When Ca2ThS4 [Cmmm, orthorhombic] is calculated with SevenNet-0 (machine-learned potential), the energy of formation is -2.03 eV/atom.
We ran rVV10 on SnGeMnTe4 [Cm, monoclinic] (remark: doubtful: it includes the strain energy of another functional's geometry) and found that its energy of formation is -0.08 eV/atom.
We ran r²SCAN on RbYSe2 [R-3m, rhombohedral] and found that its energy of formation is -2.05 eV/atom.
When In2BNSb2 [Cm, monoclinic] is calculated with PET-OMat-S (machine-learned potential), the energy of formation is 0.13 eV/atom.
We ran r²SCAN+D3(BJ) on Mg2HgGe [Fm-3m, cubic] and found that its energy of formation is -0.17 eV/atom.
When ordered NaBa0.75Sr0.25As [P-43m, cubic] is calculated with r²SCAN+SOC, the energy of formation is -1.03 eV/atom.
When Mg2PH [R-3m] is calculated with SCAN, the energy of formation is -0.55 eV/atom.
When AlB2P2As [I-4m2, tetragonal] is calculated with SCAN, the energy of formation is -0.26 eV/atom.
When ordered Mg0.5Cd0.5Se [P1, triclinic] is calculated with PET-MAD-S 1.6 (machine-learned potential), the energy of formation is -1.06 eV/atom.
We ran GGA-PBEsol on LaZrPd2Sb2 [P-3m1, trigonal] and found that its energy of formation is -0.96 eV/atom.
When Au4CuGaAs [P4/mmm, tetragonal] is calculated with r²SCAN+SOC, the energy of formation is 0.03 eV/atom.
When Cu2CdPbS2Se2 [Fmm2] is calculated with GGA-PBEsol, the energy of formation is -0.30 eV/atom.